DFT results

Compound & Theory & Result \\
\hline
tetragonal PbTiO$_{3}$ (100) grown on orthorhombic PbZrO$_{3}$ (100) & r2SCAN+rVV10 with HSE06 band edges & band offset VBM(PbTiO$_{3}$) − VBM(PbZrO$_{3}$) -0.0234 eV; band offset CBM(PbTiO$_{3}$) − CBM(PbZrO$_{3}$) -0.700 eV \\
trigonal BaMg$_{2}$Bi$_{2}$ (0001) grown on cubic Na$_{2}$Se (111) & r2SCAN+rVV10 with HSE06 band edges & band offset VBM(BaMg$_{2}$Bi$_{2}$) − VBM(Na$_{2}$Se) 2.73 eV; band offset CBM(BaMg$_{2}$Bi$_{2}$) − CBM(Na$_{2}$Se) 0.351 eV \\